compound  system  theory  remark  thermodynamic charge transition level ε(+2/+1) referenced to the InP valence band maximum [eV]
an In dangling bond (backed by two P and one O) with added F near the interface of HfO2 on In-terminated InP(001)  1.0 Å into the InP from interface 2, the lower cation-terminated (001) face of InP against HfO2  r²SCAN  one site in one model; one charge is only metastable; a lower structure may be missing; the passivant also bonds to other atoms; the passivant doesn't stay bonded at the defect; the defect moves or rebonds away from this site; its depth differs with its charge; the same calculation in HSE06 missed its lab check  1.40